With r²SCAN+rVV10, we obtain for C$_{26}$H$_{24}$N$_{2}$O$_{6}$ in P-1, #2 a ΔE$_{f}$ of -0.16 eV atom⁻¹.
Calculations on BiGaO$_{3}$ in Cm, #8 with r2SCAN meta-GGA yield a ΔE$_{f}$ of -1.67 eV atom⁻¹.
Calculations on Sc$_{2}$HfTaC$_{4}$ in P2/m, #10 with r2SCAN meta-GGA yield a ΔE$_{f}$ of -0.79 eV atom⁻¹.
With r2SCAN meta-GGA, we obtain for CaLaZnSn in F-43m, #216 a ΔE$_{f}$ of -0.57 eV atom⁻¹.
Calculations on Ca5Pd in Pnma with r2SCAN meta-GGA yield a ΔE$_{f}$ of -0.28 eV atom⁻¹.
With r2SCAN meta-GGA, we obtain for Mo$_{2}$CrB$_{2}$ in P4/mbm, #127 a ΔE$_{f}$ of -0.43 eV atom⁻¹.
Calculations on ErNi2Si2 in I4/mmm, no. 139 with r2SCAN meta-GGA yield a ΔE$_{f}$ of -0.88 eV atom⁻¹.
With r2SCAN meta-GGA, we obtain for Rh$_{3}$Ir$_{4}$ in I4/mmm, #139 a ΔE$_{f}$ of -0.02 eV atom⁻¹.
With r2SCAN meta-GGA, we obtain for Ca$_{3}$LaMg$_{8}$ in R3m, #160 a ΔE$_{f}$ of -0.13 eV atom⁻¹.
With r²SCAN+U+rVV10, we obtain for TlMnCrI6 in P312 a ΔE$_{f}$ of -0.64 eV atom⁻¹.
With r²SCAN+rVV10, we obtain for Ho2Sb5 in P21/m a ΔE$_{f}$ of -0.77 eV atom⁻¹.
With r2SCAN meta-GGA, we obtain for AuSn$_{3}$P$_{2}$ in I4/mmm, #139 a ΔE$_{f}$ of -0.02 eV atom⁻¹.
With r2SCAN meta-GGA, we obtain for ZrPd$_{2}$In$_{2}$ in Pmmn, #59 a ΔE$_{f}$ of -0.62 eV atom⁻¹.
With r2SCAN meta-GGA, we obtain for Mg$_{2}$CuAl in P6$_{3}$/mmc, #194 a ΔE$_{f}$ of -0.08 eV atom⁻¹.
Calculations on SrPaCl$_{6}$ in C2/m, #12 with r²SCAN+rVV10 yield a ΔE$_{f}$ of -2.48 eV atom⁻¹.
Calculations on MgTi$_{2}$Rh$_{5}$B$_{2}$ in P4/mbm, #127 with r2SCAN meta-GGA yield a ΔE$_{f}$ of -0.74 eV atom⁻¹.